First-principles data

Crystal & System & Theory & Remark & Shortest bond length Zn-O [Å] & Longest bond length Zn-O [Å] & Bond length Zn-F [Å] & Bond length Zn-F (to the adsorbate) [Å] \\
\hline
fluorinated wurtzite ZnO(10-10) slab, 11.9 F per nm² & surface Zn atom (bonded to 2 O and F, and to F of the adsorbate; 2.7 Å below the adsorbate-free surface's top heavy atom) beside reacted WF6 (split into F5W (on O and Zn) and F (on Zn)), adsorbed at a surface density of 0.75 × 10¹⁴ per cm² & r²SCAN+rVV10 & the surface is metastable, as it has a lower form; other products may be lower & 1.91 & 1.94 & 1.95 & 1.97 \\